First-principles data

| Compound | Space group | Case | Functional | Nearest-neighbor distance of He at the dislocation core [Å] | Löwdin charge on He at the dislocation core [e] | Core-centre distance of the minimum-energy site [Å] | Excess Voronoi volume of the lowest-energy site, evaluated in the undecorated dislocation core [%] |
|---|---|---|---|---|---|---|---|
| Cu | Fm-3m | interstitial He at the 1/2⟨110⟩ edge dislocation, Burgers vector 1/2⟨110⟩, line along ⟨112⟩, glide plane (111), one defect per 8.7 Å of line | DFT (PBEsol) | 1.82 | 0.06 | 3.6 | 3.8 |